DFT results

## OH-terminated α-cristobalite SiO₂(101) (4.9 single silanols/nm²), etch step (*CH2)2(*O)SiF + H2O(g) → (*CH2)(*O)SiF(OH) + *CH3 (H2O breaking the Si-C back bond; CH2 in place of two of the site's O neighbours), 1.63 nm^2 surface supercell
HSE06-D3(BJ)//r²SCAN+rVV10 results
remark: r2SCAN+rVV10 missed its lab check on barriers
activation barrier (from the adsorbed state): 2.34 eV
transition-state energy (relative to the separated reactants): 1.74 eV
reverse barrier: 2.19 eV

## Si(111), with one H on each top Si atom, etch step (*Si)SiCl3 + Cl2(g) → *SiCl + SiCl4(g) (Cl2 breaking the last Si-Si back bond), 1.15 nm² cell
HSE06-D3(BJ)//r²SCAN+rVV10 results
remark: r2SCAN+rVV10 missed its lab check on barriers; a lower path may exist
activation barrier (from the adsorbed state): 1.36 eV
transition-state energy (relative to the separated reactants): 1.07 eV
reverse barrier (from the adsorbed products): 4.32 eV
overall barrier (largest rise from any state to a later one, desorption included): 1.36 eV

## otherwise H-terminated Si(001)-(2×1), reaction SiH4(g) → SiH3* + H* (dissociative adsorption; SiH3 goes to the Ge atom and H to the Si atom) at the two atoms of one dimer (bare Si and bare Ge), periodic surface cell, 2.36 nm²
r²SCAN+rVV10 results
remark: this method missed its lab check on barriers
activation barrier (from the adsorbed state): 0.28 eV
transition-state energy (relative to the separated reactants): -0.08 eV
reverse barrier: 2.05 eV
overall barrier (largest rise from any state to a later one): 0.28 eV

## fluorinated α-Al2O3(0001), with 15.3 bridging F per nm², etch step *AlF3 + HCl(g) → *AlF3-Cl + H (on 1 O) (HCl splitting its H-Cl bond), 1.37 nm² cell
RPBE//r²SCAN+rVV10 results
remark: not checked against measurements; a lower path may exist; a surface atom is also pulled from its site
activation barrier (from the adsorbed state): 5.00 eV
transition-state energy (relative to the separated reactants): 5.06 eV
overall barrier (largest rise from any state to a later one): 5.06 eV

## β-Si3N4(0001) with 6.0 F and 6.0 NH per nm², ligand transfer F* + Al(CH3)3 → CH3* + AlF(CH3)2, which hands CH3 to a top Si atom (originally bonded to 3 N and 1 F), 1.50 nm² cell
r²SCAN+rVV10 results
remark: this method missed its lab check on barriers; a higher saddle may lie on the way
activation barrier (from the adsorbed state): 1.46 eV
transition-state energy (relative to the separated reactants): 0.74 eV
reverse barrier (from the adsorbed products): 1.69 eV
overall barrier (largest rise from any state to a later one, desorption included): 1.46 eV